Compound & Symmetry & Theory & Formation energy per atom [eV atom⁻¹] \\
\hline
ordered GeTe$_{0.25}$Se$_{0.75}$ & R3m & r2SCAN+rVV10 & -0.13 \\